{"compound": "In7GaP5As3", "space_group": "P3m1", "system": "neutral P vacancy (site 3 of 5), 48-atom cell", "method": "r²SCAN", "remark": "doubtful: the moment doesn't fit the electron count, so bands are partly filled on this k-mesh", "cell spin magnetic moment [μB]": 0.875, "maximum local spin moment [μB]": 0.075}
{"compound": "HfTiF6", "space_group": "Fm-3m", "system": "O substituting for F, 4.17% O", "method": "r²SCAN", "cell spin magnetic moment [μB]": 7, "maximum local spin moment [μB]": 1.397}